HfPd2P2 (P-3m1, no. 164)
functional: PET-OMat-S (machine-learned potential)
heat of formation: -0.78 eV atom⁻¹

HfS2 (hafnium disulfide) (Fd-3m, no. 227)
functional: rVV10
energy relative to the 1T phase: 9.82 meV per atom

Ru2N (Pnnm, no. 58), in the unit cell of Ru2C
functional: r2SCAN
density of electronic states g(E) within roughly 0.4 eV on either side of the Fermi level: 0.847 states/eV per atom
highest Γ-point phonon frequency of the simulation cell: 624.0 1/cm

2H-tungsten diselenide
functional: r2SCAN+rVV10
a-axis lattice constant: 3.300 Å
lattice parameter c: 13.15 Å
ρ_calc: 9.155 g/cm^3
mean nearest-neighbour distance: 2.530 Å
mean bond length at the Se site for 3-fold coordination: 2.530 Å
experimental value: a = 3.29, c = 12.95 Å (hexagonal), density = 9 g/cm³ (hexagonal)